{"compound": "monoclinic ordered Ge₀.₅Si₂.₅N₄", "space_group": "Pm, No. 6", "system": "neutral N-site vacancy (V_N) (site 5 of 8), 28-atom simulation cell", "method": "HSE03", "calculated E_gap (HOMO-LUMO) [eV]": 0.000}
{"compound": "orthorhombic AsIn₄P₂Sb", "space_group": "Pmm2, No. 25", "method": "PBEsol", "calculated E_gap (HOMO-LUMO) [eV]": 0.000}